Calculations on Ta4Nb5 (P-3m1) with r²SCAN+SOC yield a volume of 18 Å³ per atom.